r2SCAN meta-GGA gives monoclinic MgPt₃Si [#8] a real part of the dielectric function at 633 nm of -3.6 and an absorptive part ε2 of the complex permittivity for 633 nm light of 21.

r²SCAN+rVV10 gives triclinic C₁₃H₁₃NO₆ [#2] a n(C 2p) per atom summed over filled states of 2.7, a carbon 2p band centre (filled states only, valence band top at zero) of -4.86 eV, a n(H 1s) per atom summed over filled states of 0.7, a hydrogen 1s band centre (filled states only, valence band top at zero) of -5.18 eV, a n(O 2p) per atom summed over filled states of 4.4 and an oxygen 2p band centre (filled states only, valence band top at zero) of -3.61 eV.

r2SCAN meta-GGA predicts that Y2Ru4IrB4 [Fmmm] has a Bader partial charge averaged over Y sites of 1.78 e, a Bader partial charge averaged over Ru sites of -0.42 e, a Bader partial charge averaged over Ir sites of -0.93 e and a Bader partial charge averaged over B sites of -0.24 e.

r²SCAN+rVV10 gives monoclinic Sr₂GaSbP [#11] a magnitude of e²qQ/h at the Sb site of 207 MHz, a highest zero-field quadrupole resonance frequency of the Sb nuclei of 55.8 MHz, an electric field gradient Vzz at P of 5.89 ×10²¹ V/m² and an EFG asymmetry parameter η at the P site of 0.59.

r²SCAN+U predicts that monoclinic potassium hexafluorocobaltate(III) [#12] has an atomic volume of 16.3 A^3/atom.

r2SCAN meta-GGA predicts that monoclinic LiCd₂InS₄ [#8] has a density of states effective mass for electrons of 0.24 m₀, a conduction-band effective DOS at 300 K of 2.9e+18 cm^-3, an E_CB2 − E_CB1 of 1.07 eV, an effective mass of a hole (m*h) of 1.1 m₀, a density of states effective mass of holes of 1.4 m₀ and an effective valence band density of states (300 K) of 4.3e+19 cm^-3.

HSE06 hybrid DFT predicts that monoclinic Li(NH₃)₂Cl [#15] has a theoretical bandgap of 5.33 eV.

r2SCAN meta-GGA predicts that rhombohedral Sc₈P₃OS₃ [#166] has a reflectance at 450 nm of 32 %, a reflectance at 550 nm of 30 %, a reflectance at 633 nm of 36 % and a reflectance at 650 nm of 39 %.